Calculated properties

Compound  Space group  Theory  Remark  Result
PtZnSr2O6  I4/m  DFT (r2SCAN)  -  mean spins with what they induce (Pt) 1.99 μB
pyrite-type RhO2  -  DFT (r2SCAN)  metallic, and in good metals electrons carry most of the heat  bulk over shear modulus 1.91; longitudinal sound speed 7.84 km/s; transverse sound speed 4.35 km/s; mean sound speed 4.85 km/s; Debye temperature 682 K; minimum lattice thermal conductivity 2.1 W/(m K)
BaLaAg5Al5  Pmmm  DFT (r2SCAN)  -  plasma frequency 4.59 eV; rms Fermi velocity 6.89 ×10⁵ m/s; resistivity times mean free path 16.9 ×10⁻¹⁶ Ω m²; lowest plasma frequency 4.35 eV; highest plasma frequency 4.73 eV; resistivity times mean free path along best axis 15.9 ×10⁻¹⁶ Ω m²
Cs2K5O2Br3  I4/mmm  r2SCAN+rVV10  -  elastic constant (C11) 43.4 GPa; elastic constant (C12) 10.6 GPa; elastic constant (C13) 6.4 GPa; elastic constant (C33) 35.1 GPa; elastic constant (C44) -0.3 GPa; elastic constant (C66) 13.3 GPa
KAs4O6At  P6/mmm  r2SCAN+rVV10 shifted to the HSE06 gap  -  refractive index at 589 nm (across c) 2.30; refractive index at 589 nm (along c) 2.09
Ba2Zn3InGe4  P-4m2  DFT (r2SCAN)  metallic, and in good metals electrons carry most of the heat  bulk over shear modulus 1.66; longitudinal sound speed 4.04 km/s; transverse sound speed 2.33 km/s; mean sound speed 2.59 km/s; Debye temperature 272 K; minimum lattice thermal conductivity 0.60 W/(m K)
Al2GaAg5  Immm  DFT (r2SCAN)  -  unscreened plasma energy of free electrons 7.07 eV; least unscreened plasma energy over polarisations 6.36 eV; lowest plasmon 9.38 eV; plasmonic quality −ε1/ε2 at 633 nm 1.1; sunlight absorbed by an opaque piece 20 %; daylight through a 10 nm film 19 %
Au2MgCa  R-3m  DFT (r2SCAN)  -  colour CIELAB (L*) 86; colour CIELAB (a*) -5; colour CIELAB (b*) 3; colour CIELAB (C*) 6